{"formula": "the gas-phase protolysis NbI5 + CH3OH → Nb(CH3O)I4 + HI", "xc": "ωB97X-D3(BJ)", "reaction entropy ΔS_r (298 K, 1 bar) [J/(mol K)]": -8.8, "reaction zero-point energy change ΔE_ZPE [kJ mol⁻¹]": -10.7}
{"formula": "gas-phase reaction HfCp2Cl2 + SiF(OH)(OSiH3)2 → Hf(OSiF(OSiH3)2)CpCl2 + CpH", "case": "second reactant: a molecular model of a silanol beside a fluoride; surface modeled: silica", "xc": "ωB97X-D3(BJ)", "reaction entropy ΔS_r (298 K, 1 bar) [J/(mol K)]": -5.2, "reaction zero-point energy change ΔE_ZPE [kJ mol⁻¹]": -4.0}
{"formula": "the gas-phase reaction WCl5 + SiH3OSiOSiH3 → W(SiCl(OSiH3)2)Cl4", "case": "second reactant: a molecular model of a twofold Si, which is a silylene; surface modeled: silica", "xc": "ωB97X-D3(BJ)", "remark": "the new group bends back onto the metal, which a surface may not allow; the bond is only partly broken in the product", "reaction entropy ΔS_r (298 K, 1 bar) [J/(mol K)]": -194.9, "reaction zero-point energy change ΔE_ZPE [kJ mol⁻¹]": 9.0}
{"formula": "gas-phase oxidative addition MoCp2 + Si2H6 → Mo(SiH3)2Cp2", "xc": "ωB97X-D3(BJ)", "reaction entropy ΔS_r (298 K, 1 bar) [J/(mol K)]": -198.3, "reaction zero-point energy change ΔE_ZPE [kJ mol⁻¹]": 20.1}
{"formula": "the gas-phase silylation AlF3 + Si2H6 → Al(SiH3)F2 + SiH3F", "xc": "ωB97X-D3(BJ)", "reaction entropy ΔS_r (298 K, 1 bar) [J/(mol K)]": 20.9, "reaction zero-point energy change ΔE_ZPE [kJ mol⁻¹]": 1.1}
{"formula": "homogeneous gas reaction Zn(C2H5)2 + H → Zn(C2H4)(C2H5) + H2 (abstraction by H)", "xc": "ωB97X-D3(BJ)", "reaction entropy ΔS_r (298 K, 1 bar) [J/(mol K)]": 18.7, "reaction zero-point energy change ΔE_ZPE [kJ mol⁻¹]": -11.1}
{"formula": "the gas-phase ligand exchange RhCp(CO)2 + Al(CH3)3 → Rh(CH3)(CO)2 + Al(CH3)2Cp", "xc": "ωB97X-D3(BJ)", "reaction entropy ΔS_r (298 K, 1 bar) [J/(mol K)]": 22.0, "reaction zero-point energy change ΔE_ZPE [kJ mol⁻¹]": -1.2}
{"formula": "protonolysis reaction InF3(g) + CH3OH(g) → In(CH3O)F2(g) + HF(g)", "xc": "ωB97X-D3(BJ)", "reaction entropy ΔS_r (298 K, 1 bar) [J/(mol K)]": 0.5, "reaction zero-point energy change ΔE_ZPE [kJ mol⁻¹]": -6.3}
{"formula": "the gas-phase reaction Si(OCH3)3(CH2CH2CH3) + SiF(OSiH3)3 → SiF(OCH3)2(CH2CH2CH3) + Si(OCH3)(OSiH3)3", "case": "second reactant: a molecular model of a fluoride; surface modeled: silica", "xc": "ωB97X-D3(BJ)", "reaction entropy ΔS_r (298 K, 1 bar) [J/(mol K)]": 21.1, "reaction zero-point energy change ΔE_ZPE [kJ mol⁻¹]": -0.9}
{"formula": "protonolysis reaction NbF5(g) + HI(g) → NbF4I(g) + HF(g)", "xc": "ωB97X-D3(BJ)", "reaction entropy ΔS_r (298 K, 1 bar) [J/(mol K)]": 6.0, "reaction zero-point energy change ΔE_ZPE [kJ mol⁻¹]": 6.1}
{"formula": "gas-phase reaction MoH2Cp2 + cyclo[OSiH2OSiH2OSiH2OSiH2] → MoH(OSiH2OSiH2OSiH2OSiH3)Cp2", "case": "second reactant: a molecular model of a siloxane ring of four Si; surface modeled: silica", "xc": "ωB97X-D3(BJ)", "reaction entropy ΔS_r (298 K, 1 bar) [J/(mol K)]": -177.8, "reaction zero-point energy change ΔE_ZPE [kJ mol⁻¹]": 5.1}
{"formula": "gas-phase ligand exchange Pt(MeCp)(CH3)3 + Al(CH3)3 → Pt(CH3)4 + Al(MeCp)(CH3)2", "xc": "ωB97X-D3(BJ)", "reaction entropy ΔS_r (298 K, 1 bar) [J/(mol K)]": 5.5, "reaction zero-point energy change ΔE_ZPE [kJ mol⁻¹]": -1.9}